B1 Ge2 Hf6 (space group P31m); r²SCAN+D3(BJ)-ATM; density of states N(E) averaged over approximately E$_F$ ± 0.4 eV 0.578 states/eV per atom
As4 Hg1 In7 P4 (space group P1), two solute atoms far from each other; r²SCAN-L; theoretical largest eigenvalue gap in the neighborhood of the Fermi level 0.212 eV; theoretical HOMO-LUMO gap 0.000 eV
Fe-Pt-Ni compound FePt$_2$Ni (space group P4mm); DFT-PBEsol; density of states N(E) averaged over approximately E$_F$ ± 0.4 eV 1.162 states/eV per atom; spin polarization P close to the Fermi level -25.70 %; highest spin moment of any atom 2.851 μB
VW2GeSi5 (space group Fmm2); DFT-PBEsol; formation energy from the elements -0.41 eV per atom
YPtZnAl2 (space group I4mm), neutral Al-on-Pt antisite, 25-atom cell; DFT-PBEsol; density of states N(E) averaged over approximately E$_F$ ± 0.4 eV 0.437 states/eV per atom
molybdenum indium oxide MoInO$_4$ (space group Cmmm), (010)-oriented surface, 10.2-Å-thick slab; DFT-r2SCAN; specific surface energy 0.83 J/m^2
yttrium scandium antimonide YScSb$_2$ (space group Pmmn), (001)-oriented surface, 8.4-Å-thick slab; MGGAC; IP 4.08 eV
Cu-Al compound CuAl$_4$ (space group I4/mmm), neutral O in an interstitial position (O$_{\mathrm{i}}$), 25-atom supercell; r²SCAN+rVV10 (remark: doubtful: the k-mesh, or the interpolation on it, may be too coarse); density of states N(E) averaged over approximately E$_F$ ± 0.4 eV 0.296 states/eV per atom
Ge3 S2 Se2 Sn1(11-20) surface (space group R3m), 5.9-Å-thick slab; DFT (LDA); specific surface energy 0.52 J/m^2
α-nickel molybdate (space group C2/m), N-for-O substitution (N$_{\mathrm{O}}$) (site 3 of 5), with 6.25% nitrogen; PBEsol+DMFT; largest persistent d-electron local moment in the paramagnet 1.823 μB; largest equal-time local magnetic moment of any d shell 1.881 μB
TiS2, Bi substituting for S in a sheet, 1 in 24; DFT-r2SCAN; theoretical largest eigenvalue gap in the neighborhood of the Fermi level 0.847 eV; theoretical HOMO-LUMO gap 0.000 eV
Pt-Cu-Al compound PtCuAl$_2$ (space group Fm-3m); DFT-r2SCAN; density of states N(E) averaged over approximately E$_F$ ± 0.4 eV 0.202 states/eV per atom